First-principles data

According to DFT-PBEsol, Y2AuO2 (I4/mmm) has a product of resistivity and electron mean free path in the ab plane of 15.26 10⁻¹⁶ Ω m², a product of resistivity and electron mean free path along the c direction of 1374 10⁻¹⁶ Ω m², a polycrystalline Poisson's ratio ν (Hill average) of 0.327, a longitudinal sound velocity vl (polycrystalline) of 4.274 km s⁻¹, a S-wave velocity of the polycrystalline material of 2.166 km s⁻¹ and an elastic-constant Debye temperature TD of 279.4 K.

At the DFT-PBEsol level, TaCu (P-6m2) (on the lattice of TaAl) shows a product of resistivity and electron mean free path in the ab plane of 11.86 10⁻¹⁶ Ω m² and a product of resistivity and electron mean free path along the c direction of 11.28 10⁻¹⁶ Ω m².